Simulation summary

In$_{2}$AgAsS$_{2}$ (I$\bar{4}$m2, No. 119), Te-for-As substitution (TeAs), site fraction 1/5
functional: PBEsol+D3(BJ)
remark: doubtful: it includes the strain energy of another functional's geometry
substitutional energy: 0.60 eV

Sn$_{4}$AgPd$_{2}$ (R$\bar{3}$m, No. 166), Ga-for-Sn substitution (GaSn) (10-fold site), site fraction 1/16
functional: optPBE-vdW
remark: doubtful: it includes the strain energy of another functional's geometry
substitutional energy: -0.04 eV

Al$_{13}$Co$_{4}$ (Pnnm, No. 58), Si-for-Al substitution (SiAl) (site 8 of 15), site fraction 1/78
functional: LDA
remark: doubtful: it includes the strain energy of another functional's geometry
substitutional energy: 0.39 eV

macedonite (lead(II) titanate), Mg-for-Ti substitution (MgTi), site fraction 1/8
functional: r²SCAN+rVV10
substitutional energy: 5.73 eV

VPt3Se5Te3 (P3m1), In substituting for Pt (site 3 of 3), 1 in 9
functional: r²SCAN+D3(BJ)
substitutional energy: 0.53 eV

ordered PtS$_{0.8}$Se$_{0.6}$Te$_{0.6}$ (P1, No. 1), As-for-S substitution (AsS) (site 4 of 4), site fraction 1/8
functional: PET-OMAD-S (machine-learned potential)
remark: doubtful: it includes the strain energy of another functional's geometry
substitutional energy: 0.19 eV

RhLaSi (P2$_{1}$3, No. 198), Sn-for-Si substitution (SnSi), site fraction 1/8
functional: GGA-PBEsol
substitutional energy: 0.85 eV

In3Ga2AsSb4 (C2), Cd substituting for Ga (site 2 of 2), 1 in 6
functional: r²SCAN+D4
remark: doubtful: it includes the strain energy of another functional's geometry
substitutional energy: 0.59 eV